Simulation summary

SevenNet-0 (machine-learned potential) gives Bi3SbO2S4 (Cm) a formation energy per atom of -0.61 eV/atom.
DFT (LDA) predicts that ZnGePAs (Cc, no. 9) has a formation energy per atom of -0.09 eV/atom.
DFT (r2SCAN) gives CsRb3RhO4 (Cm, no. 8) a formation energy per atom of -1.31 eV/atom.
DFT (r2SCAN) predicts that Sr4Au4BiSb (P4/m) has a formation energy per atom of -0.83 eV/atom.
MS-B86bl gives Mg3Ga (R-3m) (remark: doubtful: it includes the strain energy of another functional's geometry) a formation energy per atom of -0.08 eV/atom.
DFT-PBEsol predicts that Be3ZnSeTe3 (Pmm2, no. 25) has a formation energy per atom of -0.42 eV/atom.
r²SCAN+rVV10 predicts that Zr8Ir5RhCo2 (Cm, no. 8) has a formation energy per atom of -0.74 eV/atom.
DFT (LDA) gives Pb6STeSe4 (Cm, no. 8) (remark: doubtful: it includes the strain energy of another functional's geometry) a formation energy per atom of -0.56 eV/atom.